Task: estimate the HSE06 result for MoWY₂ (P4mm) (remark: doubtful: it includes the strain energy of another functional's geometry).
Answer: formation energy 0.3 eV/atom

Task: estimate the PBEsol result for Fe₂MnSi₃ (Cmmm).
Answer: formation energy -0.4 eV/atom

Task: estimate the PBEsol result for Al₄AgSi (R3̄m).
Answer: formation energy 0.0 eV/atom

Q: What does HSE06 give for Hf3CuAl3Si2 (P-62m) (remark: doubtful: it includes the strain energy of another functional's geometry)?
A: The formation energy is -0.6 eV/atom.

Q: What does SevenNet-0 (machine-learned potential) give for SnGe3C2 (Cm) (remark: doubtful: it relaxed to a cell whose proportions differ from the given one's by over 8%)?
A: The formation energy is 0.5 eV/atom.

Q: What does r²SCAN+rVV10+SOC give for Sn3Pb2S2Se3 (Imm2) (remark: doubtful: it includes the strain energy of another functional's geometry)?
A: The formation energy is -0.5 eV/atom.

Q: What does RPA@r²SCAN give for Pd₅Zr (Cmmm)?
A: The formation energy is -0.6 eV/atom.

When TaSi2 (P6422) is measured, the formation enthalpy is -119.3 kJ/mol (298 K).
Q: What does PET-MAD-S 1.6 (machine-learned potential) give for hexagonal tantalum disilicide?
A: The formation energy is -0.5 eV/atom.

Task: estimate the rMS-RPBEl result for AuTa (Pm3̄m) (1 + 1 superlattice).
Answer: formation energy 0.1 eV/atom

Q: What does PET-MAD-S 1.6 (machine-learned potential) give for ZnMg₂P₂ (P3m1)?
A: The formation energy is -0.6 eV/atom.

Q: What does PBEsol give for AlZrB₄ (Pmma) (2 + 2 superlattice)?
A: The formation energy is -0.5 eV/atom.

Q: What does r2SCAN give for In₄GaPd (P4/mmm)?
A: The formation energy is -0.3 eV/atom.

Q: What does HSE06 give for SnCaAg₂S₄ (I4̄2m)?
A: The formation energy is -0.8 eV/atom.

Task: estimate the r2SCAN result for RbTlO (R3m).
Answer: formation energy -1.0 eV/atom

Task: estimate the MACE-MPA-0 (machine-learned potential) result for Ca₅SrTe₆ (C2/m).
Answer: formation energy -1.7 eV/atom

Q: What does HSE06 give for V₂ScB₆ (P6/mmm) (remark: doubtful: it includes the strain energy of another functional's geometry)?
A: The formation energy is -0.8 eV/atom.

Task: estimate the PET-MAD-S 1.6 (machine-learned potential) result for InScY₂N₄ (P4/mmm).
Answer: formation energy -1.5 eV/atom

Task: estimate the MACE-MPA-0 (machine-learned potential) result for TiZr₂Mg₃N₆ (C2/m).
Answer: formation energy -1.4 eV/atom

Task: estimate the PBEsol result for Pd2Te2SeS (Pm).
Answer: formation energy -0.3 eV/atom

Q: What does BEEF-vdW give for BiSbTi₄O₁₁ (Cm)?
A: The formation energy is -2.6 eV/atom.

Q: What does PBEsol give for BaPbMo2O6 (Fm-3m)?
A: The formation energy is -2.1 eV/atom.

Q: What does SevenNet-l3i5 (machine-learned potential) give for Ag₂BaAs₂ (I4/mmm)?
A: The formation energy is -0.5 eV/atom.

Q: What does PBEsol give for Au₃Ti₂Ca (P4/mmm)?
A: The formation energy is -0.5 eV/atom.

Task: estimate the PET-OMat-S (machine-learned potential) result for ZrAuZn (P63/mmc).
Answer: formation energy -0.5 eV/atom